- the gas-phase reaction Al(OAc)3 → Al(OAc)2 + OAc: a collision-limit estimate on ωB97M-V//PBE0-D3(BJ) (remark: not checked against measurements) log10(k∞,max/s⁻¹) at 200 °C -45.7, log10(k∞,max/s⁻¹) at 300 °C -34.1, log10(k∞,max/s⁻¹) at 400 °C -25.9
- clean (100) surface of TiN, B atom (bonded to 3 C, and to N of the surface) of intact adsorbed BMe3, 0.86 nm⁻² coverage: r²SCAN on r²SCAN+rVV10 geometries (remark: the hole is probably overscreened in this small cell) Bader charge on B in the core-hole state, including the charge of the hole 0.28 e, Bader electron gain ΔN of the adsorbate in response to core ionization (overestimates the transferred charge) 0.80